First-principles data

Ca4Nb2O9 (P63/m) by SevenNet-l3i5+D3(BJ) (machine-learned potential) → C44 42.13 GPa, ν_VRH 0.304, longitudinal sound velocity v_l (polycrystalline) 6.532 km/s, transverse acoustic velocity v_T in polycrystalline form 3.464 km/s, elastic Debye temperature θ_D 478.1 K
ordered Ba0.5Sr0.5CuZn (P-3m1) by DFT-HSE06 → C44 7.40 GPa, ν_VRH 0.430, longitudinal sound velocity v_l (polycrystalline) 2.781 km/s, transverse acoustic velocity v_T in polycrystalline form 0.974 km/s, elastic Debye temperature θ_D 111.2 K